First-principles data

crystal; case; functional; remark; result
TMS-capped α-cristobalite SiO2(101) (2.4 OTMS/nm², 2.4 OH/nm²); etch step (*O)Si(CH3)3 + HF(g) + MeOH(g) → (*O)SiF(CH3)2 + CH3OH(g) + CH4(g) (HF replacing CH3, with MeOH as the proton's relay), 1.63 nm² supercell; RPBE//r2SCAN+rVV10; "not checked against measurements; a better way to the gas may need less"; energy required to desorb both product molecules into the gas phase -0.24 eV
(10-10) face of beta-Si3N4 carrying 4.5 NH2 and 4.5 NH groups per square nanometer; etch step (*N)3Si(NH2) + HF(g) + H2O(g) → (*N)3SiF + H2O(g) + NH3(g) (HF replacing NH2, with H2O as the proton's relay), cell area 1.32 nm²; rev-vdW-DF2//r2SCAN+rVV10; "not checked against measurements; a better way to the gas may need less"; energy change on desorption of both gaseous product molecules 1.06 eV